Calculated properties

* AlNbO₄ (space group P-4m2): r²SCAN (remark: doubtful) hole mass (harmonic mean over directions) 1.072 m_e
* AlGa₂InO₆ (space group R3), at 2 GPa: PBE0@PBE calculated smallest direct gap 5.199 eV
* Ge₂PbSi (space group P3m1), in the unit cell of SnSiGe₂: PBEsol mean distance to the nearest neighbour 2.460 Å, mean distance from the Pb site to its 4 nearest neighbours 2.599 Å
* W3S5Se, sheet, +0.75% uniaxial strain along a shortest lattice vector: PBEsol hole mass (harmonic mean over directions) 0.419 m_e, energy relative to the unstrained cell 0.639 meV/atom, uniaxial stress, positive in tension 1.054 N/m
* CrMo₄N₆Ta (space group P3m1): PET-OMat-S (machine-learned potential) elastic constant C44 254.9 GPa, Poisson's ratio (Hill average) 0.248, longitudinal speed of sound in a polycrystal 7.670 km/s, transverse speed of sound in a polycrystal 4.441 km/s, elastic Debye temperature 682.0 K
* Ge₂Si (space group C2/m), (010) biaxial strain, ε∥ = +1%, ε⊥ = 0: PBE calculated smallest direct gap 0.306 eV
* CoNiPd₂ (space group P4/mmm), biaxial ε∥ = +3%, (110) plane: MACE-MPA-0 (machine-learned potential) volume 13.9 Å³/atom
* IrNiSi4 (space group R-3m): MACE-MPA-0 (machine-learned potential) (remark: without LO-TO splitting) top optical phonon 348 cm-1